Simulation summary

According to HSE06-D3//r2SCAN+rVV10, HBr adsorbed on bare 4H-SiC(11-20) (coverage 0.93 per nm², reacted: split into Br (on Si) and H (on C), 1 Br-H bond opened) (remark: the same calculation in r2SCAN+rVV10 missed its lab check; other products may be lower) has a reactive adsorption energy from the gas (negative if exothermic) of -3.39 eV.
At the LAK on r2SCAN geometries level, an In atom (bonded to 5 O; 3.82 Å from the defect) at interstitial H (charge -1; as H on metal; nearest metals In at 1.8 Å, In at 2.0 Å, Ga at 2.8 Å, Ga at 2.8 Å and In at 3.2 Å) in amorphous indium gallium oxide with an atomic In:Ga ratio of 1:5 (remark: such values missed their lab check, which had only other elements; a learned potential made the glass; usually not the lowest form at this charge; includes a lasting rearrangement of the glass) shows a C_Q(¹¹⁵In) of 78 MHz.
At the RPBE ΔSCF on r2SCAN+rVV10 geometries level, an F atom (bonded to N; one of 3 alike) of intact adsorbed NF3 on pristine W(110) (θ = 0.88 nm⁻²) (remark: not checked against measurements; at best metastable, as a reacted form is lower) shows a F 1s BE shift (after adding the work function of the surface without adsorbates, reference: F attached to N in NF₃ vapor) of -4.01 eV.
At the DFT (r2SCAN) level, Ru substituting for Al at the coincidence interface of Al3Sc(111) with Ru(0001) (solute substituted into the most open Al site, one per 0.87 nm², 3:13 surface cells matched, rotation angle 16.1°, Ru strains 2.7% and 2.7%) (remark: not checked against measurements; an idealized interface, with no sites tried inside the Ru) shows an E_seg vs. substitutional solute in bulk Al₃Sc (E_seg < 0: segregation favored) of 0.22 eV.
At the PBEsol + Landauer transport level, NiAl (CsCl structure) Σ3 (111)[11̄0] STGB containing Ag substituted for Ni (boundary loaded with 7.04 solute atoms per nm²) (remark: the same calculation in r2SCAN missed its lab check on pure metals' clean boundaries; may not be converged) shows an additional specific resistance due to the solute of 0.51 fΩ m², a specific resistance of 1.19 fΩ m², an average reflection probability R of 56.3 % and an area-normalized Landauer conductance of 0.4732 ×10¹⁵ S/m².
At the DFT-PBEsol level, the band of the bend of PH bonded to Ga, In and P (the lower in wavenumber of 2 such; one mode per cell) at the reacting site before the step Zn(CH3)2(g) + H* → ZnCH3* + CH4(g) (at a surface P atom; with one H on each dimer) on H-terminated In₀.₅Ga₀.₅P(001) with 2×2 periodicity (cell area 1.3 nm²) (remark: not checked against measurements; rough, from few k-points) shows a sum of the two in-plane components of the infrared intensity per cell of 180 km/mol.
At the rev-vdW-DF2 level, RuHF4 adsorbed on Al/Ru-terminated RuAl(110) shows a minimum Ru(ads)-Ru(surf) bond distance of 2.46 angstrom, a d(Ru_ads–Al_surf), shortest of 2.81 angstrom, a d(F_ads–Al_surf), shortest of 1.83 angstrom, a d(F_ads–Ru_surf), shortest of 2.13 angstrom, a d(H_ads–Ru_surf), shortest of 1.82 angstrom and a longest Ru-F bond length in the adsorbate of 2.08 angstrom.
According to LC-ωPBE-D3(BJ)/SMD//B3LYP-D4, the aqueous oxidation of the Si-Si bond of SiH(OSiH3)2-SiH3 (a cluster model of silicon's native oxide) by H2SO5 (3 further explicit waters, etchant at 1 mol/L, its parts already together, one-step oxidation) (remark: this method missed its lab check; the change with temperature is unreliable) has a decadic logarithm of the Eyring–Polanyi rate per bond in s⁻¹ at 80 °C with the pre-formed etchant complex at 1 mol dm⁻³ of -3.0 and a decadic logarithm of the Eyring–Polanyi rate per bond in s⁻¹ at 130 °C with the pre-formed etchant complex at 1 mol dm⁻³ of -2.2.
According to hybrid DFT (HSE06), interstitial H near the SiO₂/Al₀.₂₅Ga₀.₇₅N interfaces on both polar faces (3.6 Å into the amorphous SiO2 from interface 1, the metal face, (0001), of Al0.25Ga0.75N against SiO2, bonded to 1 O at charge +1, bonded to 1 Si at charge -1, Fermi level at the VBM of Al0.25Ga0.75N, against H2 molecules) (remark: one site in one model; its depth differs with its charge; not checked against measurements) has a formation energy for a defect charge of +1 of -2.28 eV.
According to ωB97M-V//ωB97X-D3(BJ), the gas-phase dissociative electron attachment e⁻ + PtF(acac) → Pt(acac)⁻ + F (acac: acetylacetonato) (remark: not checked against measurements) has a thermodynamic threshold (T = 0 K) of 3.33 eV.
According to a mean-field microkinetic model on r2SCAN+rVV10//rev-vdW-DF2 (worse than guessing on published processes), the thermal MoSi₂ ALD cycle MoCl₄/purge/SiH₄/purge on Si-terminated hex-MoSi₂(101̄1) (doses: 10 Pa for 2 s then 100 Pa for 10 s, with 5 s purges) (remark: this model missed its lab check; some by-products' volatility is assumed; saturation is unsure, as dense layers rebuild the surface; a dose's limit may be the assumed depth at some temperatures) has a lower limit of the ALD temperature window (scanned from 50 to 400 °C) of 275 °C and an atomic layer deposition window, upper temperature (scanned 50–400 °C) of 400 °C.
According to optB88-vdW//rev-vdW-DF2, the reaction HCOOH* → HCOO* + H* on Ru(0001) precovered with 1.3 DMPD per nm² (1.59 nm² cell, dmpd: 2,4-dimethylpentadienyl) (remark: not checked against measurements) has a ΔE_rxn (species adsorbed separately) of -1.08 eV.